DFT results

Within r²SCAN, a Si_{i} center in ordered ZnSe0.25S0.75 (space group #215) (alloy with an ordered atomic arrangement) (remark: the guest may have taken a host atom's site) is found to have a net atomic charge of Si from Bader analysis, defect charge state +4 of 2.59 e.